the reaction Mo(CH2CHCHCH2)3(g) + 8 O2(g) → Mo(s) + CH2CHCHCH2(g) + 8 CO2(g) + 6 H2(g) was studied in RPBE//rev-vdW-DF2 (remark: this method missed its lab check, putting depositions too far uphill), where its electronic reaction energy equals -32.44 eV, its reaction free energy with each gas at 1 bar (200 °C) equals -36.90 eV, its reaction free energy with each gas at 1 bar (300 °C) equals -37.65 eV and its reaction free energy with each gas at 1 bar (400 °C) equals -38.41 eV. Within rev-vdW-DF2, the reaction Ru(acac)3(g) + 3 CH3OH(g) → Ru(s) + 15/2 CH3CHO(g) + 3/2 CH2CO(g) (acac: acetylacetonate) (remark: this method missed its lab check, putting depositions too far uphill) is found to have an electronic reaction energy of 4.32 eV, a reaction free energy with each gas at 1 bar (200 °C) of -0.72 eV, a reaction free energy with each gas at 1 bar (300 °C) of -1.63 eV and a reaction free energy with each gas at 1 bar (400 °C) of -2.53 eV.